Mg2AsBr (R-3m), -0.5% biaxial strain in the (10-10) plane; PBE; strain energy: 0.208 meV atom⁻¹; average in-plane stress (tensile positive): -0.278 GPa
hexagonal Na3Sb (P63/mmc), +1.6% biaxial strain in the (0001) plane, other dimensions held; PBEsol; strain energy: 2.542 meV atom⁻¹; average in-plane stress (tensile positive): 0.889 GPa
2H-CuInO2 (P63/mmc), -1% biaxial strain in the (0001) plane; PET-OMAD-S (machine-learned potential); strain energy: 1.692 meV atom⁻¹; average in-plane stress (tensile positive): -2.002 GPa
MgGeO3 (R32), -1.2% biaxial strain in the (0001) plane; SevenNet-l3i5 (machine-learned potential); strain energy: 3.467 meV atom⁻¹; average in-plane stress (tensile positive): -4.689 GPa